Calculations on NaTl2GaF6 (Fm-3m) with DFT-HSE06 yield a theoretical minimum direct band gap of 5.59 eV.

With DFT-HSE06, we obtain for double perovskite K₂LiScF₆ a theoretical minimum direct band gap of 9.50 eV, a crystal density of 2.95 g/cm3 and an energy relative to the most stable decomposition products of -3 meV per atom.

Calculations on monoclinic FeS₂O₇ (#5) with r2SCAN+U yield a theoretical minimum direct band gap of 3.46 eV.

With DFT-HSE06, we obtain for rhombohedral Li₄BaAs₂ (#166) a theoretical minimum direct band gap of 1.79 eV.